DFT results

PtAg2Zn5 (space group I4/mmm); r²SCAN; electronic DOS at the Fermi energy: 0.25 per eV per atom
Hg2(HF2)F4 (space group C2/m); r²SCAN; 450 nm reflectance: 10 %; 550 nm reflectance: 23 %; 633 nm reflectance: 33 %; 650 nm reflectance: 33 %